DFT results

CaZnAs$_{2}$ (P4/nmm, no. 129) by r²SCAN => color coordinate L* 56, a* coordinate in CIELAB color space 8, CIE b* -12, chroma (C*$_{ab}$) 15
Ti$_{2}$Rh$_{3}$Ir$_{3}$ (Pm, no. 6) by r²SCAN => color coordinate L* 83, a* coordinate in CIELAB color space 0.00, CIE b* -4, chroma (C*$_{ab}$) 4
YV$_{2}$Co$_{2}$ (I4/mmm, no. 139) by r²SCAN => color coordinate L* 78, a* coordinate in CIELAB color space 1, CIE b* -4, chroma (C*$_{ab}$) 4
La2PtGa (P21/m) by r²SCAN => color coordinate L* 77, a* coordinate in CIELAB color space 1, CIE b* 11, chroma (C*$_{ab}$) 11
Y2RhIrGa4 (Amm2) by r²SCAN => color coordinate L* 77, a* coordinate in CIELAB color space 2, CIE b* 6, chroma (C*$_{ab}$) 7
Ca$_{3}$Pd$_{2}$Ge$_{3}$ (Cmcm, no. 63) by r²SCAN => color coordinate L* 72, a* coordinate in CIELAB color space 2, CIE b* -4, chroma (C*$_{ab}$) 5
Ta$_{6}$W$_{5}$Ir (Immm, no. 71) by r²SCAN => color coordinate L* 79, a* coordinate in CIELAB color space 2, CIE b* 4, chroma (C*$_{ab}$) 5
Ti$_{4}$Fe$_{3}$Co (Pmmm, no. 47) by r²SCAN => color coordinate L* 78, a* coordinate in CIELAB color space 2, CIE b* 0.00, chroma (C*$_{ab}$) 2
Sc$_{3}$Pd$_{2}$Ga (P4/mmm, no. 123) by r²SCAN => color coordinate L* 74, a* coordinate in CIELAB color space 0.00, CIE b* 12, chroma (C*$_{ab}$) 12
Zr$_{2}$NbSn (P4/mmm, no. 123) by r²SCAN => color coordinate L* 79, a* coordinate in CIELAB color space 0.00, CIE b* 2, chroma (C*$_{ab}$) 2
ScTiRh$_{4}$Al$_{2}$ (P4/mmm, no. 123) by r²SCAN => color coordinate L* 72, a* coordinate in CIELAB color space 11, CIE b* 4, chroma (C*$_{ab}$) 11
Sc6AsP2S3 (C2/m) by r²SCAN => color coordinate L* 58, a* coordinate in CIELAB color space -2, CIE b* -7, chroma (C*$_{ab}$) 8
Au$_{3}$Zn$_{2}$Sn$_{2}$ (C2/m, no. 12) by r²SCAN => color coordinate L* 87, a* coordinate in CIELAB color space 3, CIE b* 0.00, chroma (C*$_{ab}$) 3
Mo$_{2}$Ru$_{3}$Ga (P4/mmm, no. 123) by r²SCAN => color coordinate L* 83, a* coordinate in CIELAB color space 0.00, CIE b* 2, chroma (C*$_{ab}$) 2
Sr$_{3}$Mg$_{2}$Bi$_{4}$ (C2/m, no. 12) by r2SCAN+rVV10 => color coordinate L* 69, a* coordinate in CIELAB color space 0.00, CIE b* -6, chroma (C*$_{ab}$) 6
CaSiB (P-6m2) by r²SCAN => color coordinate L* 56, a* coordinate in CIELAB color space 3, CIE b* -5, chroma (C*$_{ab}$) 6